Formula, System, Theory, Remark, "Segregation energy at the most stable site, relative to an interstitial site in bulk TiSi2 (negative = favourable) [eV]"
interstitial F at the coincidence interface of C54 TiSi2(001) with N-terminated wurtzite AlN(000-1), "one solute atom per 0.79 nm², matched at 4:9 surface cells, rotated by 0.1°, AlN strained by 2.5% and 1.9%, with a the shortest axis and c the longest", DFT-r2SCAN, "not checked against measurements; an idealized interface, with no sites tried inside the AlN", -3.57